Relaxed structures from a DFT study of In on Hf's site near the interface of amorphous HfO2 on amorphous InGaZn4O7

They can include metastable forms and reference structures, such as a clean host or a free molecule. Learned potentials proposed many of the starting structures, and made any amorphous part.

A periodic cell (Ga11Hf39In12O157Zn44, charge -1), relaxed in r2SCAN:
263
Lattice="11 0 0 0 11 0 0 0 26.5684" pbc="T T T"
O 4.376 8.563 0.156
In 2.368 2.566 0.531
O 2.923 6.433 0.649
O 10.913 7.108 0.606
O 6.763 8.997 0.935
O 9.68 9.527 0.892
Zn 7.313 7.106 1.143
Zn 0.198 10.81 1.086
O 1.444 4.296 1.288
O 6.155 5.516 1.308
Zn 5.795 1.718 1.366
Zn 2.833 8.296 1.467
O 1.81 9.853 1.622
In 7.973 10.553 1.627
O 5.081 10.91 1.587
Zn 4.411 5.986 1.977
Zn 10.124 7.969 2.2
Zn 3.266 10.933 2.262
O 10.525 1.081 2.414
O 2.633 1.792 2.446
O 5.322 3.234 2.459
O 7.578 1.386 2.551
Zn 5.539 9.087 2.555
O 8.866 4.019 2.715
Zn 6.895 4.297 2.681
O 8.422 7.191 2.772
O 4.227 7.751 2.89
Ga 9.143 2.242 2.995
Zn 1.455 5.058 3.044
Zn 0.946 1.829 3.529
O 3.425 5.363 3.591
O 7.048 9.875 3.597
In 3.726 3.176 3.739
O 0.156 6.386 3.658
O 10.263 9.084 3.928
In 9.031 5.667 4.106
O 4.019 10.575 4.086
Zn 5.853 0.277 4.299
O 1.664 3.466 4.352
O 7.052 4.873 4.595
Ga 3.59 6.984 4.622
O 2.197 8.33 4.576
Zn 8.245 8.727 4.56
Zn 10.191 10.949 4.588
O 9.837 1.902 4.721
Ga 0.426 7.868 4.745
O 1.268 0.289 5.043
O 5.052 2.082 5.004
Ga 2.721 10.014 5.182
Zn 6.387 3.365 5.51
O 8.266 7.171 5.681
O 5.037 7.361 5.707
Zn 1.037 4.685 5.819
O 10.038 4.976 5.879
O 8.912 10.365 6.036
Zn 6.524 6.142 6.084
Zn 9.555 3.109 6.216
O 2.399 6.071 6.213
O 6.036 10.854 6.336
Ga 1.165 1.37 6.567
O 0.115 7.912 6.56
Zn 4.679 1.274 6.726
Zn 5.378 8.992 6.688
O 7.741 2.434 6.796
Ga 7.725 0.492 6.896
O 0.519 3.036 6.922
O 5.354 4.512 6.886
O 3.298 9.462 6.89
O 2.844 1.113 7.331
In 9.475 6.58 7.327
Zn 10.233 9.574 7.317
Zn 3.706 5.303 7.47
Zn 2.005 7.683 7.522
O 0.076 0.342 7.662
O 7.645 5.513 7.98
O 6.351 8.352 8.311
In 6.578 3.644 8.425
Ga 2.67 10.481 8.441
O 5.212 2.008 8.476
O 7.718 0.265 8.716
Zn 0.676 3.912 8.704
O 10.71 5.591 8.728
O 9.415 8.415 8.72
O 3.485 6.915 8.819
O 1.44 9.129 8.801
O 2.635 4.166 8.886
Zn 3.328 2.367 9.187
Ga 0.245 0.954 9.399
Zn 4.644 8.372 9.413
Zn 5.762 0.542 9.587
In 6.749 6.468 9.591
O 4.198 10.265 9.575
O 2.053 0.811 9.792
O 10.68 2.625 9.784
In 7.717 9.351 9.771
O 5.359 4.906 10.033
In 10.951 8.97 10.289
Zn 8.284 1.354 10.41
O 7.371 3.118 10.404
In 3.309 5.538 10.443
O 10.119 10.916 10.372
Ga 10.299 5.935 10.459
O 6.067 8.014 10.824
O 8.446 6.139 10.868
O 4.083 2.118 11.034
O 0.545 7.142 11.064
O 6.912 10.999 11.07
Zn 5.585 3.369 11.378
In 3.344 0.01 11.518
O 8.952 8.887 11.475
Zn 8.427 4.281 11.616
Zn 10.767 2.636 11.746
O 10.43 4.566 11.706
O 1.599 9.823 11.9
O 2.302 4.631 12.069
O 3.723 6.938 12.054
Zn 2.072 7.983 12.164
Zn 9.429 10.642 12.24
O 9.082 1.612 12.287
Zn 2.741 2.695 12.364
Zn 8.33 7.406 12.539
Ga 5.186 7.97 12.55
O 4.736 9.758 12.558
O 1.032 1.833 12.923
Zn 6.391 10.806 12.931
Zn 0.57 5.465 13.058
O 5.155 4.045 13.174
O 6.569 7.055 13.395
O 3.732 0.938 13.463
O 8.181 4.12 13.534
Zn 3.479 5.122 13.638
Zn 1.057 10.874 13.674
O 6.535 1.638 13.771
O 1.409 7.127 13.76
Ga 8.269 2.291 13.861
O 9.56 6.67 13.88
O 10.22 9.971 13.863
Zn 6.497 5.118 13.973
O 2.958 3.212 14.343
Zn 10.761 8.125 14.344
O 7.197 9.616 14.267
O 10.926 4.271 14.592
Zn 4.09 10.271 14.592
Hf 4.804 2.256 14.684
O 4.538 8.226 14.705
O 2.193 9.723 14.863
Hf 1.139 2.704 14.956
O 9.311 1.532 15.171
Hf 9.282 5.247 15.333
Hf 2.593 7.717 15.414
Hf 8.77 10.349 15.378
O 0.986 0.86 15.549
O 3.118 5.766 15.459
Hf 6.535 7.879 15.514
O 7.281 5.928 15.596
O 4.773 0.708 16.025
O 5.091 3.771 16.07
O 8.478 8.376 16.133
O 8.141 3.758 16.184
O 0.662 7.91 16.153
O 7.541 0.463 16.556
O 10.291 9.993 16.603
O 1.844 3.344 16.737
Hf 1.342 10.292 16.85
O 5.412 6.599 17.006
O 5.895 9.133 16.999
O 9.816 6.036 17.1
Hf 8.719 2.094 17.231
Hf 3.411 4.641 17.169
O 2.935 8.786 17.169
Hf 6.623 4.758 17.398
Hf 10.123 8.046 17.481
Hf 5.853 0.111 17.677
O 10.23 3.507 17.896
O 1.958 0.743 18.018
Hf 4.515 7.957 18.169
O 10.146 1.031 18.267
O 7.283 2.94 18.374
O 3.002 6.269 18.369
Hf 0.908 2.344 18.467
O 4.944 4.339 18.535
O 0.419 9.364 18.611
O 7.725 5.886 18.769
O 7.523 0.383 19.038
O 8.792 8.693 18.967
O 4.752 9.897 18.968
O 2.445 3.783 19.065
Hf 9.655 5.101 19.142
O 5.08 1.501 19.181
O 0.234 6.819 19.316
Hf 9.361 10.675 19.609
O 5.622 7.432 19.846
Hf 4.201 3.217 20.091
Hf 1.846 5.611 20.078
O 0.194 4.393 20.321
Hf 7.679 7.63 20.276
O 0.675 1.815 20.389
Hf 7.29 2.062 20.386
O 8.774 3.653 20.374
Hf 1.065 8.757 20.379
O 2.422 10.272 20.609
Hf 4.369 10.991 20.563
O 2.679 7.499 20.807
O 9.06 1.197 20.917
O 8.996 6.357 21.006
O 10.877 10.312 21.032
O 5.925 3.482 21.08
O 3.346 1.67 21.163
O 3.355 4.787 21.304
O 8.351 9.549 21.33
O 6.192 0.531 21.419
Hf 10.255 2.84 21.513
Hf 4.677 7.396 21.702
Hf 1.569 0.706 21.859
O 4.758 9.448 21.873
O 10.968 7.981 22.059
O 6.742 7.949 22.172
O 1.206 5.817 22.362
O 1.285 2.915 22.629
O 7.671 2.504 22.742
O 5.681 5.9 22.65
Hf 6.649 10.008 22.655
Hf 9.969 6.183 22.764
Hf 9.966 9.884 22.875
O 10.791 0.937 23.023
Hf 6.351 4.045 23.026
O 10.088 4.187 22.996
O 1.466 9.686 23.04
Hf 2.517 4.33 23.186
O 4.405 3.41 23.431
O 3.63 7.473 23.425
Hf 1.6 7.631 23.413
O 2.634 0.79 23.658
O 8.048 5.371 23.72
O 8.944 8.003 23.702
O 8.273 10.762 23.691
O 5.706 0.538 24.189
Hf 7.008 7.088 24.157
O 6.092 8.916 24.528
Hf 7.643 1.486 24.595
Hf 4.128 1.766 24.629
In 0.304 2.345 24.638
O 0.016 6.827 24.58
Zn 9.092 4.145 24.832
O 2.385 5.73 24.76
O 10.696 9.764 24.86
O 2.33 3.05 25.037
O 6.624 3.295 24.994
Hf 1.827 10.413 24.983
O 9.308 2.229 25.263
O 5.537 6.074 25.283
O 2.117 8.436 25.286
Hf 3.859 7.134 25.475
O 10.862 4.273 25.621
Hf 9.841 8.139 25.722
O 3.652 0.009 25.801
O 8.126 7.126 25.944
Hf 5.509 10.138 26.121
O 1.029 0.952 26.208
Zn 5.682 4.341 26.34
O 7.068 0.568 26.447
Hf 1.028 5.645 26.35
O 4.482 2.628 26.503

A periodic cell (Ga11Hf39In12O157Zn44, net moment 1 μB), relaxed in r2SCAN:
263
Lattice="11 0 0 0 11 0 0 0 26.5684" pbc="T T T"
O 4.371 8.628 0.21
O 0.014 7.179 0.537
O 2.972 6.484 0.71
In 1.32 2.379 0.841
O 9.708 9.445 0.821
O 6.816 8.904 0.86
Zn 7.405 7.032 1.078
Zn 0.249 10.599 1.16
O 6.22 5.501 1.278
Zn 5.933 1.767 1.43
O 1.292 4.402 1.451
O 5.215 10.946 1.525
Zn 2.924 8.31 1.647
In 8.017 10.462 1.579
O 1.899 9.859 1.763
Zn 4.49 5.925 2.008
O 10.821 1.398 2.113
Zn 3.371 0.036 2.215
Zn 10.186 7.88 2.197
O 7.788 1.397 2.282
O 2.611 1.815 2.44
O 5.329 3.267 2.433
Zn 5.627 9.039 2.542
O 8.902 4.046 2.698
Zn 6.929 4.294 2.688
O 8.452 7.184 2.726
Ga 9.293 2.282 2.829
O 4.346 7.701 2.926
Zn 1.459 5.091 3.225
O 3.447 5.354 3.595
O 0.134 6.467 3.621
O 7.103 9.909 3.558
Zn 1.006 1.765 3.724
In 3.737 3.157 3.711
O 10.285 9.13 3.895
O 4.057 10.52 4.028
In 9.043 5.676 4.111
Zn 5.848 0.206 4.372
O 1.714 3.466 4.43
O 2.236 8.295 4.541
O 9.948 1.829 4.565
O 7.071 4.863 4.589
Zn 8.27 8.74 4.573
Ga 3.629 6.942 4.665
Ga 0.445 7.91 4.745
Zn 10.199 10.896 4.737
O 5.081 2.038 4.972
O 1.3 0.245 5.094
Ga 2.772 9.974 5.157
Zn 6.405 3.34 5.493
O 8.303 7.163 5.655
O 5.071 7.332 5.741
Zn 1.075 4.657 5.91
O 10.073 4.941 5.851
Zn 9.592 3.049 6.128
Zn 6.555 6.11 6.106
O 8.908 10.306 6.086
O 2.432 6.061 6.224
O 6.041 10.822 6.365
Ga 1.21 1.337 6.63
O 0.137 7.904 6.556
Zn 4.71 1.3 6.734
O 7.795 2.39 6.732
Zn 5.387 8.96 6.729
Ga 7.729 0.469 6.921
O 0.5 2.988 6.932
O 5.371 4.462 6.876
O 3.311 9.442 6.881
In 9.497 6.553 7.32
O 2.886 1.1 7.367
Zn 10.271 9.538 7.377
Zn 3.737 5.271 7.484
Zn 2.025 7.662 7.535
O 0.074 0.323 7.681
O 7.654 5.509 7.95
O 6.377 8.332 8.334
In 6.617 3.624 8.414
O 5.245 1.994 8.492
Ga 2.691 10.451 8.45
O 7.731 0.256 8.738
Zn 0.665 3.882 8.72
O 10.715 5.567 8.741
O 9.44 8.376 8.75
O 3.49 6.899 8.828
O 1.446 9.11 8.807
O 2.628 4.142 8.877
Zn 3.342 2.352 9.19
Ga 0.245 0.933 9.424
Zn 4.656 8.35 9.413
Zn 5.778 0.512 9.591
In 6.75 6.446 9.583
O 4.211 10.242 9.588
O 2.054 0.781 9.803
O 10.684 2.604 9.817
In 7.741 9.332 9.782
O 5.348 4.897 10.028
In 10.968 8.948 10.316
Zn 8.286 1.36 10.416
O 7.381 3.122 10.42
In 3.291 5.513 10.436
O 10.122 10.889 10.389
Ga 10.295 5.923 10.469
O 6.062 7.995 10.837
O 8.439 6.132 10.88
O 4.063 2.112 11.045
O 0.558 7.113 11.088
O 6.927 10.984 11.09
Zn 5.576 3.359 11.348
In 3.34 0.003 11.509
O 8.953 8.87 11.506
Zn 8.418 4.28 11.642
O 10.417 4.566 11.742
Zn 10.773 2.64 11.768
O 1.596 9.815 11.931
O 2.278 4.611 12.082
O 3.714 6.889 12.116
Zn 2.076 7.971 12.177
Zn 9.404 10.638 12.236
O 9.09 1.615 12.301
Zn 2.74 2.69 12.399
Zn 8.289 7.39 12.537
Ga 5.179 7.962 12.521
O 4.708 9.746 12.589
Zn 6.38 10.791 12.929
O 1.016 1.854 12.994
Zn 0.581 5.471 13.064
O 5.146 4.019 13.162
O 6.525 7.054 13.427
O 3.714 0.959 13.461
O 8.181 4.134 13.581
Zn 3.508 5.169 13.57
Zn 1.043 10.894 13.68
O 6.546 1.623 13.785
O 1.37 7.161 13.789
Ga 8.271 2.297 13.855
O 9.521 6.703 13.902
O 10.197 10.011 13.888
Zn 6.474 5.107 13.977
Zn 10.729 8.159 14.319
O 7.141 9.612 14.3
O 2.954 3.236 14.425
Zn 4.064 10.283 14.593
Hf 4.808 2.254 14.661
O 10.936 4.317 14.66
O 4.491 8.26 14.78
O 2.159 9.766 14.899
Hf 1.131 2.728 14.992
O 9.305 1.568 15.196
Hf 9.273 5.294 15.347
O 3.115 5.801 15.389
Hf 2.554 7.756 15.428
Hf 8.725 10.361 15.367
Hf 6.478 7.878 15.528
O 0.967 0.9 15.623
O 7.246 5.931 15.62
O 4.749 0.724 16.031
O 5.126 3.802 16.015
O 8.447 8.388 16.131
O 0.613 7.985 16.173
O 8.19 3.803 16.253
O 7.512 0.501 16.537
O 10.22 10.052 16.643
O 1.819 3.355 16.838
Hf 1.284 10.321 16.877
Hf 3.39 4.658 17.039
O 5.344 6.584 17.028
O 5.859 9.12 17.034
Hf 8.716 2.095 17.22
O 9.79 6.063 17.153
O 2.86 8.813 17.212
Hf 6.577 4.75 17.364
Hf 10.062 8.08 17.463
Hf 5.828 0.086 17.653
O 1.91 0.738 18.11
O 10.231 3.544 18.087
Hf 4.419 7.948 18.197
O 10.133 1.073 18.319
O 7.241 2.906 18.344
O 2.926 6.219 18.256
Hf 0.888 2.348 18.549
O 4.849 4.272 18.472
O 0.277 9.439 18.682
O 7.647 5.854 18.764
O 8.715 8.71 18.935
O 7.49 0.318 18.997
O 4.706 9.909 18.973
O 5.095 1.524 19.22
Hf 9.529 5.129 19.184
O 2.273 3.804 19.291
O 0.288 6.892 19.363
Hf 9.354 10.64 19.565
O 5.607 7.437 19.82
Hf 1.857 5.712 20.046
Hf 4.154 3.266 20.073
Hf 7.176 2 20.291
Hf 7.627 7.683 20.26
O 8.601 3.673 20.433
Hf 1.034 8.783 20.39
O 2.788 7.644 20.485
O 2.368 10.336 20.53
Hf 4.337 0.001 20.552
O 0.565 2.033 20.572
O 10.919 4.685 20.748
O 8.948 1.144 20.869
O 8.994 6.442 20.881
O 3.293 1.685 21.136
O 5.879 3.45 21.105
O 3.618 5.132 21.115
O 10.85 10.386 21.075
O 8.313 9.552 21.334
O 6.163 0.517 21.418
Hf 9.94 2.758 21.632
Hf 4.627 7.439 21.631
Hf 1.556 0.711 21.801
O 4.701 9.478 21.901
O 6.676 7.957 22.135
O 10.855 8.047 22.092
O 1.412 6.068 22.256
Hf 10.272 5.911 22.368
O 7.826 2.547 22.719
O 5.575 5.904 22.686
Hf 6.618 10.024 22.678
O 1.989 3.456 22.93
Hf 6.575 4.143 22.896
O 1.673 9.732 22.942
Hf 9.822 9.971 22.868
O 10.798 1.154 23.012
Hf 3.171 4.914 23.128
O 10.255 4.006 23.276
O 8.174 5.613 23.26
O 3.482 7.271 23.344
Hf 1.431 7.773 23.504
O 8.236 0.036 23.601
O 2.437 1.016 23.705
O 4.728 3.546 23.692
O 8.637 8.461 23.917
O 5.687 0.631 24.129
Hf 7.003 7.13 24.098
In 0.731 2.603 24.326
O 10.861 6.729 24.443
O 5.922 8.897 24.489
Hf 7.352 1.533 24.645
O 10.839 9.551 24.643
Hf 3.987 1.967 24.837
Zn 8.964 4.753 24.901
O 2.411 5.7 24.904
Hf 1.873 10.469 24.945
O 7.351 3.646 24.971
O 5.549 6.139 25.272
O 2.179 8.471 25.287
Hf 3.864 7.214 25.508
Hf 9.798 8.107 25.639
O 3.689 0.062 25.737
O 2.455 2.932 25.708
O 8.245 6.751 25.824
O 10.505 4.468 26
O 0.835 0.669 26.141
O 10.572 3.001 26.078
Hf 5.528 10.152 26.127
O 5.419 2.456 26.186
Zn 5.989 4.388 26.246
O 7.334 0.332 26.258
Hf 1.155 5.686 26.531

A periodic cell (Ga11Hf39In12O157Zn44, net moment 1 μB), relaxed in r2SCAN:
263
Lattice="11 0 0 0 11 0 0 0 26.5684" pbc="T T T"
O 4.412 8.55 0.152
In 2.421 2.586 0.538
O 10.925 7.114 0.604
O 2.926 6.425 0.653
O 6.79 8.992 0.926
O 9.7 9.527 0.886
Zn 7.332 7.099 1.131
Zn 0.208 10.825 1.09
O 1.439 4.29 1.276
O 6.162 5.524 1.297
Zn 5.812 1.716 1.382
Zn 2.854 8.29 1.478
O 1.844 9.863 1.533
In 7.995 10.551 1.629
O 5.09 10.909 1.552
Zn 4.426 5.979 1.988
Zn 10.131 7.967 2.209
Zn 3.278 10.931 2.247
O 10.533 1.09 2.409
O 2.655 1.794 2.439
O 5.303 3.251 2.429
O 7.588 1.399 2.512
Zn 5.559 9.081 2.55
O 8.864 4.029 2.699
Zn 6.891 4.298 2.676
O 8.427 7.192 2.758
O 4.238 7.753 2.885
Ga 9.147 2.254 2.984
Zn 1.456 5.063 3.039
Zn 0.957 1.833 3.517
O 3.424 5.366 3.588
O 0.157 6.397 3.643
O 7.056 9.888 3.59
In 3.733 3.183 3.748
O 10.267 9.095 3.926
In 9.027 5.674 4.1
O 4.019 10.571 4.066
Zn 5.847 0.267 4.313
O 1.665 3.469 4.34
O 7.048 4.874 4.586
Ga 3.585 6.985 4.627
O 2.197 8.338 4.555
Zn 8.252 8.754 4.585
Zn 10.195 10.959 4.591
O 9.821 1.905 4.713
Ga 0.428 7.872 4.742
O 1.273 0.301 5.031
O 5.061 2.083 4.995
Ga 2.722 10.018 5.173
Zn 6.396 3.368 5.514
O 8.264 7.175 5.673
O 5.037 7.366 5.7
Zn 1.037 4.69 5.812
O 10.038 4.982 5.867
O 8.909 10.363 6.031
Zn 6.521 6.144 6.078
Zn 9.554 3.115 6.21
O 2.401 6.077 6.202
O 6.034 10.858 6.337
Ga 1.168 1.377 6.56
O 0.117 7.914 6.555
Zn 4.68 1.287 6.726
Zn 5.374 8.993 6.685
O 7.741 2.438 6.795
Ga 7.725 0.497 6.893
O 0.519 3.043 6.913
O 5.35 4.512 6.881
O 3.295 9.467 6.88
O 2.845 1.119 7.324
In 9.473 6.582 7.32
Zn 10.238 9.577 7.314
Zn 3.702 5.306 7.47
Zn 2.001 7.685 7.522
O 0.074 0.349 7.65
O 7.64 5.515 7.971
O 6.35 8.354 8.303
In 6.572 3.65 8.425
Ga 2.667 10.487 8.433
O 5.207 2.014 8.478
O 7.715 0.27 8.712
Zn 0.671 3.917 8.698
O 10.706 5.596 8.726
O 9.413 8.418 8.712
O 3.478 6.916 8.813
O 1.436 9.135 8.795
O 2.629 4.172 8.888
Zn 3.322 2.373 9.188
Ga 0.241 0.959 9.389
Zn 4.637 8.374 9.396
Zn 5.756 0.541 9.58
In 6.746 6.471 9.58
O 4.192 10.267 9.572
O 2.049 0.814 9.786
O 10.68 2.629 9.781
In 7.715 9.355 9.76
O 5.353 4.914 10.036
In 10.945 8.97 10.28
Zn 8.274 1.362 10.401
O 7.362 3.126 10.407
In 3.301 5.541 10.445
O 10.117 10.917 10.36
Ga 10.294 5.94 10.456
O 6.066 8.022 10.81
O 8.44 6.144 10.864
O 4.071 2.125 11.039
O 6.904 0.002 11.064
O 0.538 7.147 11.066
Zn 5.573 3.377 11.379
In 3.336 0.016 11.511
O 8.945 8.891 11.47
Zn 8.424 4.287 11.611
Zn 10.769 2.64 11.74
O 10.426 4.571 11.707
O 1.592 9.836 11.911
O 3.711 6.949 12.043
O 2.303 4.638 12.087
Zn 2.065 7.993 12.16
Zn 9.427 10.65 12.221
O 9.079 1.619 12.273
Zn 2.737 2.7 12.376
Zn 8.316 7.409 12.527
Ga 5.181 7.973 12.514
O 4.716 9.756 12.565
O 1.022 1.848 12.941
Zn 6.372 10.811 12.917
Zn 0.576 5.464 13.051
O 5.146 4.044 13.185
O 6.547 7.061 13.387
O 3.728 0.946 13.465
O 8.18 4.131 13.537
Zn 3.47 5.12 13.665
Zn 1.049 10.889 13.675
O 6.528 1.639 13.77
Ga 8.258 2.299 13.838
O 1.399 7.135 13.761
O 9.538 6.683 13.883
O 10.208 9.987 13.854
Zn 6.493 5.125 13.961
Zn 10.748 8.138 14.309
O 7.159 9.616 14.262
O 2.954 3.217 14.366
O 10.925 4.29 14.607
Zn 4.076 10.273 14.589
Hf 4.799 2.255 14.689
O 4.509 8.226 14.73
O 2.179 9.745 14.885
Hf 1.132 2.718 14.969
O 9.293 1.542 15.157
Hf 9.274 5.259 15.332
Hf 8.737 10.366 15.344
Hf 2.57 7.726 15.415
O 3.093 5.772 15.49
Hf 6.502 7.877 15.495
O 0.96 0.878 15.568
O 7.264 5.932 15.595
O 4.763 0.707 16.03
O 5.084 3.771 16.092
O 0.627 7.95 16.14
O 8.451 8.386 16.108
O 8.139 3.773 16.196
O 7.525 0.472 16.543
O 10.239 10.029 16.598
O 1.838 3.346 16.765
Hf 1.301 10.297 16.848
O 5.394 6.573 17.019
O 5.877 9.122 16.995
O 9.803 6.047 17.117
Hf 8.725 2.091 17.206
Hf 3.408 4.642 17.194
O 2.892 8.762 17.198
Hf 6.607 4.746 17.392
Hf 10.061 8.069 17.427
Hf 5.847 0.09 17.667
O 10.228 3.511 17.895
O 1.932 0.73 18.038
Hf 4.496 7.943 18.167
O 10.137 1.048 18.285
O 7.277 2.906 18.362
O 3.007 6.251 18.424
Hf 0.904 2.345 18.477
O 4.945 4.316 18.565
O 0.328 9.375 18.609
O 7.712 5.863 18.799
O 8.751 8.655 18.95
O 7.513 0.328 19.023
O 4.748 9.878 18.974
O 2.447 3.76 19.099
O 5.078 1.484 19.205
Hf 9.657 5.082 19.153
O 0.289 6.82 19.381
Hf 9.367 10.625 19.571
O 5.604 7.409 19.844
Hf 4.199 3.193 20.108
Hf 1.845 5.577 20.12
Hf 7.668 7.571 20.249
Hf 7.276 2.022 20.339
O 0.18 4.362 20.328
Hf 1.044 8.694 20.34
O 0.684 1.812 20.427
O 8.757 3.628 20.378
O 2.425 10.221 20.586
Hf 4.371 10.964 20.567
O 9.044 1.15 20.881
O 2.666 7.474 20.884
O 9.035 6.354 21
O 10.892 10.285 21.01
O 5.93 3.427 21.105
O 3.325 1.64 21.206
O 8.377 9.537 21.329
O 6.199 0.515 21.414
O 3.353 4.744 21.357
Hf 10.206 2.75 21.499
Hf 4.698 7.382 21.706
Hf 1.563 0.617 21.83
O 4.766 9.434 21.887
O 10.986 8 22.064
O 6.757 7.936 22.153
O 1.182 5.806 22.392
O 5.75 5.872 22.626
Hf 6.684 9.991 22.629
O 1.091 3.083 22.73
O 7.766 2.511 22.757
Hf 9.994 6.254 22.774
Hf 9.973 9.889 22.857
O 10.777 0.935 22.981
Hf 6.398 4.027 23.014
O 10.088 4.156 23.035
O 1.506 9.691 23.047
Hf 2.534 4.354 23.247
O 3.677 7.415 23.439
Hf 1.653 7.643 23.395
O 4.471 3.424 23.505
O 8.173 5.381 23.636
O 2.53 0.856 23.67
O 8.967 8.008 23.69
O 8.289 10.754 23.684
Hf 7.034 7.075 24.145
O 5.731 0.595 24.176
O 6.158 8.918 24.51
Hf 7.69 1.455 24.612
Hf 4.101 1.726 24.606
O 0.053 6.866 24.577
In 0.299 2.337 24.683
O 2.385 5.731 24.77
O 10.712 9.774 24.855
O 2.329 3.084 25.046
O 6.879 3.427 25.048
Zn 8.943 4.12 25.041
Hf 1.821 10.402 25.004
O 9.353 2.148 25.323
O 5.567 6.069 25.258
O 2.161 8.429 25.265
Hf 3.877 7.115 25.502
O 10.775 4.314 25.63
Hf 9.858 8.149 25.727
O 3.677 10.975 25.743
O 8.157 7.088 25.923
Hf 5.54 10.126 26.118
O 1.07 0.968 26.224
Zn 5.717 4.335 26.336
O 7.101 0.539 26.427
O 4.541 2.615 26.446
Hf 1.008 5.639 26.353
